We ran r2SCAN+U on CaV₄O₁₀ [Pmm2, no. 25] and found that its me* is 5.30 m_e.

We ran r2SCAN+U on Fe₆O₇F₅ [C2, no. 5] and found that its me* is 1.30 m_e.

We ran r2SCAN+rVV10 on AgScCl₄ [C2/m, no. 12] and found that its me* is 1.90 m_e.

When Hg₃SbBr₃ [Pm, no. 6] is calculated with r2SCAN+rVV10, the me* is 0.14 m_e.